First-principles data

Tetrakis(dimethylamido)hafnium adsorbed on a full inhibitor layer of pivalic acid (bound by tBuCOOH + OH* → C5H9O2* + H2O; 2.8 per nm²) on amorphous SiO2 with 4.1 OH/nm² (1.45 nm² supercell) was studied in rev-vdW-DF2//r2SCAN+rVV10 (remark: not checked against measurements; one patch of a glass that a learned potential made; the slab has a lower form), where its adsorption energy for molecular (undissociated) adsorption, negative if favorable equals -0.71 eV. Within HSE06-D3(BJ)//r2SCAN+rVV10, tetrakis(tert-butoxo)hafnium adsorbed on a full inhibitor layer of butanal (bound by butanal → C4H8O*; 0.9 per nm²) on amorphous Si3N4 with 4.3 NH2 and 4.3 NH per nm² (1.16 nm² cell) (remark: not checked against measurements; crowded by its periodic images; one patch of a glass that a learned potential made; the slab has a lower form) is found to have an adsorption energy for molecular (undissociated) adsorption, negative if favorable of -1.52 eV. Within r2SCAN+rVV10, (3-aminopropyl)triethoxysilane adsorbed on bare W(110) (1.13 nm² cell) is found to have an adsorption energy for molecular (undissociated) adsorption, negative if favorable of -2.89 eV. Tetrakis(dimethylamido)titanium adsorbed on a full inhibitor layer of butanethiol (bound by BuSH → C4H9S* + ½ H2; 5.7 per nm²), less one molecule per cell, on pristine Ru(0001) (1.57 nm² supercell) was studied in r2SCAN+rVV10 (remark: not checked against measurements), where its adsorption energy for molecular (undissociated) adsorption, negative if favorable equals -0.63 eV.